First-principles data

iridium (Fm$\bar{3}$m, cubic), triangular cluster of 6 Ir adatoms on the (111) surface, non-reconstructed, single atomic layer continuing the substrate stacking, 6×6 surface unit cell, B-step terminated (triangular microfacets) / DFT-PBEsol / lowering of its energy by relaxation: 1.35 eV / mean bond length within the island: 2.574 Å / mean height above the clean terrace: 2.10 Å